{"formula": "rock-salt MgSe", "sg": "Fm-3m", "xc": "DFT-LDA", "me* [m_0]": 0.28}